Calculated properties

HSE06 hybrid DFT run on h-BN [P63/mmc], C–Mg complex (CB–MgB), q=+1, site symmetry C1, expt. lattice finished: shortest C–N bond length at the defect = 1.304 Å